First-principles data

BaAg$_{2}$GeTe$_{4}$ (#23) | r2SCAN+rVV10 | calculated band gap including spin-orbit coupling: 0.00 eV
Ba2ZrTaO6 (Fm-3m) | r²SCAN | calculated band gap including spin-orbit coupling: 0.00 eV